Simulation summary

compound & space group & method & result \\
\hline
Au6Zn5 & Immm & r²SCAN & density of states at the Fermi level with spin-orbit coupling 0.28 per eV per atom \\
tetragonal BaCu$_2$Si$_2$ & I4/mmm & r²SCAN & occupation n_5p per Ba atom 6.0; barycentre of the filled part of the Ba 5p band referenced to the Fermi energy -12.79 eV; occupation n_3d per Cu atom 9.7; barycentre of the filled part of the Cu 3d band referenced to the Fermi energy -3.19 eV; occupation n_3p per Si atom 3.4; barycentre of the filled part of the Si 3p band referenced to the Fermi energy -2.58 eV \\